Computed values

gaseous PH(SiH3)⁻, singlet, anion of: hydrido(silyl)phosphorus; ωB97X-D3(BJ); center-to-ligand P-H separation 1.429 Å; distance between the phosphorus and silicon atoms 2.172 Å; H-P-Si bond angle 92 °
gaseous PH(tBu), name: (tert-butyl)hydridophosphorus; ωB97X-D3(BJ); center-to-ligand P-H separation 1.426 Å; center-to-ligand P-C separation 1.863 Å; C-P-H bond angle 96 °
gaseous PH2Cl, name: chlorophosphine; ωB97X-D3(BJ); center-to-ligand P-H separation 1.416 Å; distance between the phosphorus and chlorine atoms 2.060 Å; Cl-P-H bond angle 97 °; H–P–H interatomic angle 93 °
gaseous PH2I⁻, doublet, anion of: iodophosphine; ωB97X-D3(BJ); center-to-ligand P-H separation 1.418 Å; distance between the phosphorus and iodine atoms 3.149 Å; H–P–H interatomic angle 93 °; H-P-I bond angle 85 °